Calculated properties

CuNiMo in P3m1; PET-OMat-S (machine-learned potential); formation energy per atom 0.19 eV/atom
NiPtSi4 in R-3m, at 2 GPa; rVV10; density of electronic states g(E) within roughly 0.2 eV on either side of the Fermi level 0.322 states/eV per atom
GeSc2SeTe3 in Imm2, +4.5% biaxial strain in the (100) plane; MACE-MPA-0 (machine-learned potential); volume per atom 30.8 A^3/atom
InCu2AlO4 in P-3m1, -2.4% biaxial strain in the (0001) plane; PBE+D3(BJ); volume per atom 11.6 A^3/atom